AlN(0001) surface with three F atoms per four surface Al atoms, O atom (bonded to C, and to Al of the surface) of intact adsorbed acetic acid, adsorbed at a surface density of 1.00 × 10¹⁴ per cm²; PBEsol ΔSCF on r2SCAN+rVV10 geometries (remark: its lab check passed, but had no case like this; the slab has an unscreened polarization field; the slab's own field lowers the top's lines by roughly 0.55 eV against the substrate's; a bond of the surface opens); BE(O 1s) relative to E_vac of the surface prior to adsorption (single-line experimental calibration) 540.03 eV